First-principles data

| Formula | Case | Method | Remark | Shortest bond length O-Ru [Å] | Longest bond length O-Ru [Å] | Bond length O-Mo (to the adsorbate) [Å] |
|---|---|---|---|---|---|---|
| (2×2)-O/Ru(0001) (0.25 ML, hcp hollow) | surface O atom (bonded to 3 Ru, and to Mo of the adsorbate; level with the adsorbate-free surface's top heavy atom) beside intact adsorbed MoCl5, at a coverage of 0.99/nm² | r2SCAN+rVV10 | at best metastable, as a reacted form is lower | 2.01 | 2.04 | 2.06 |